When the (11-20) surface of Sc2CS [P63/mmc] (3.4 Å film) is calculated with rev-vdW-DF2 (remark: doubtful: it includes the strain energy of another functional's geometry), the surface energy per unit area is 1.49 J/m².

When the (110) Cs₂SeCl₆ surface [Fm-3m, No. 225] (film thickness 10.9 Å) is calculated with PBEsol, the surface energy per unit area is 0.10 J/m².

We ran LDA on the (010) surface of Cs4RuO4 [C2/m] (9.9 Å film) (remark: doubtful: it includes the strain energy of another functional's geometry) and found that its surface energy per unit area is 0.54 J/m².

We ran PBEsol on the (0001) Zn₄Al₃ surface [P6₃/m, No. 176] (film thickness 4.6 Å) and found that its surface energy per unit area is 0.73 J/m².

We ran PBEsol on the (101) Nb₅VW₄ surface [P4/mmm, No. 123] (film thickness 6.3 Å) and found that its surface energy per unit area is 3.48 J/m².

When the (10-11) surface of CaZn2Bi2 [P-3m1] (7.0 Å film) is calculated with HSE06 (remark: doubtful: it includes the strain energy of another functional's geometry), the surface energy per unit area is 0.24 J/m².

When the (11-20) surface of Ir3Pt [R-3m] (4.1 Å film) is calculated with LDA (remark: doubtful: it includes the strain energy of another functional's geometry), the surface energy per unit area is 3.76 J/m².

We ran r2SCAN+rVV10 on the (110) IrNiSi surface [F-43m, No. 216] (film thickness 11.5 Å) and found that its surface energy per unit area is 2.54 J/m².

We ran PBEsol on the (010) ZrTiMo₂C₄ surface [C2/m, No. 12] (film thickness 6.2 Å) and found that its surface energy per unit area is 3.11 J/m².

We ran PBEsol on the (100) Hf₂MoPtSi₂ surface [Pmn2₁, No. 31] (film thickness 11.1 Å) and found that its surface energy per unit area is 2.56 J/m².

When the (11-20) surface of Ni2CuAl4 [R-3m] (8.1 Å film) is calculated with HSE06 (remark: doubtful: it includes the strain energy of another functional's geometry), the surface energy per unit area is 1.58 J/m².

When the (110) CoPtNi₂Al₂ surface [P4mm, No. 99] (film thickness 4.0 Å) is calculated with SOGGA (remark: doubtful: it includes the strain energy of another functional's geometry), the surface energy per unit area is 2.11 J/m².

When the (100) surface of Gd2Au2Sn [P4/mbm] (3.9 Å film) is calculated with HSE06 (remark: doubtful: it includes the strain energy of another functional's geometry), the surface energy per unit area is 1.08 J/m².

When the (110) surface of CoPt2 [I4/mmm] (3.8 Å film) is calculated with PBEsol, the surface energy per unit area is 2.51 J/m².

We ran HSEsol on the (001) V₃B₃C surface [Cmcm, No. 63] (film thickness 5.9 Å) (remark: doubtful: it includes the strain energy of another functional's geometry) and found that its surface energy per unit area is 3.99 J/m².

We ran PBEsol on the (110) anatase TiO₂ surface [I4₁/amd, No. 141] (film thickness 6.7 Å) and found that its surface energy per unit area is 1.37 J/m². As measured, TiO2 (anatase, I41/amd) has a mean surface energy of 0.7 J/m².

When the (110) surface of La5Cu4Zn [P4/mmm] (7.6 Å film) is calculated with r2SCAN+D4 (remark: doubtful: it includes the strain energy of another functional's geometry), the surface energy per unit area is 0.97 J/m².

When the (11-20) Sr₄HgPb₂ surface [R-3m, No. 166] (film thickness 8.5 Å) is calculated with r2SCAN, the surface energy per unit area is 0.59 J/m².

When the (010) Mn₂HfWO₈ surface [Cmmm, No. 65] (film thickness 7.0 Å) is calculated with r2SCAN+rVV10 (remark: not the ground state), the surface energy per unit area is 0.49 J/m².

We ran HISS on the (001) Ag₅In₂Sn₂ surface [P-1, No. 2] (film thickness 11.2 Å) (remark: doubtful: it includes the strain energy of another functional's geometry) and found that its surface energy per unit area is 0.66 J/m².

We ran r2SCAN on the (100) Sc₃Pt₂Al surface [Immm, No. 71] (film thickness 7.1 Å) and found that its surface energy per unit area is 1.47 J/m².

We ran r2SCAN+SOC on the (100) PtZn₃ surface [I4/mmm, No. 139] (film thickness 5.6 Å) (remark: doubtful: it includes the strain energy of another functional's geometry) and found that its surface energy per unit area is 1.49 J/m².

When the (110) surface of W5As4 [I4/m] (20.3 Å film) is calculated with rev-vdW-DF2 (remark: doubtful: it includes the strain energy of another functional's geometry), the surface energy per unit area is 1.19 J/m².

When the (001) surface of Ca2NF [Fd-3m] (12.3 Å film) is calculated with LDA (remark: doubtful: it includes the strain energy of another functional's geometry), the surface energy per unit area is 0.77 J/m².